Computed values

Compound; Case; Functional; Remark; Result
reaction Hf(NCO)3(g) + e⁻ → Hf(NCO)2⁻(g) + NCO(g); -; r²SCAN-D4//ωB97X-D3(BJ); not checked against measurements; thermodynamic energy threshold E_thr at 0 K 4.26 eV
In-Ga-O in the amorphous phase (In:Ga at. ratio 2:1); "In atom (bonded to 6 O; to 7 O without the defect; 2.39 Å from the defect) at an O vacancy (charge +2; the missing O was bonded to 3 In and 1 Ga; nearest metals In at 2.1 Å, Ga at 2.1 Å, In at 2.4 Å, In at 2.7 Å and Ga at 3.1 Å)"; HSE06 on r²SCAN geometries; "such values missed their lab check, which had only other elements; a learned potential made the glass"; ¹¹⁵In nuclear quadrupole coupling constant (C_Q) -216 MHz
the reaction cyclo[CH(SiH3)CHCHCHCH]* → (Cp)* + SiH3* on Si-terminated TaSi2(10-12); -; rev-vdW-DF2; this method missed its lab check; transition-state energy relative to the gas-phase reactant -0.89 eV
gas-phase reaction MoCl4(thf)2 + H2 → MoHCl3(thf)2 + HCl; thf: tetrahydrofuran; PBE0-D3(BJ); "not checked against measurements; oxidative addition wasn't searched"; "enthalpy of activation at 298 K (one step, relative to separated reactants) 128.1 kJ/mol; activation entropy at 298 K and 1 bar for a single step, relative to separated reactants -105 J/(mol K)"
a-InGaZnO (In:Ga:Zn = 3:2:1); Ga atom (bonded to 4 O at 1.84 to 1.89 Å), quenched structure 1, no defects; HSE06 on r²SCAN geometries; "such values missed their lab check; a learned potential made the glass"; C_Q(⁷¹Ga) 20.4 MHz
aqueous-phase reaction Si(GeH3)(SiH3)(OH)-SiH3 + OH⁻ (Si–Si cleavage, SiGe cluster model); plus 3 explicit H2O, etchant conc. 1 M, proceeding associatively; PBE0-D3(BJ)/SMD//B3LYP-D4; this method missed its lab check; ΔGPC relative to isolated reactants (T = 25 °C) -75.2 kJ/mol
CO on amorphous Al2O3 (7.2 F per nm²); molecularly adsorbed at 0.90 per nm²; RPBE-D3//r²SCAN+rVV10; "not checked against measurements; one small patch, and a learned potential made the glass; the surface is metastable, as it has a lower form"; adsorption energy (negative if bound) -0.52 eV
the reaction PO* → O* + P* on Al/Ir-terminated IrAl(110); -; rev-vdW-DF2; -; "TS O···P distance (bond cleavage) 2.06 Å; modulus of the imaginary harmonic frequency of the transition structure on a rigid slab 199 1/cm; transition-state net Bader charge of the adsorbate -1.03 e; ΔZPE‡ (forward) -0.04 eV"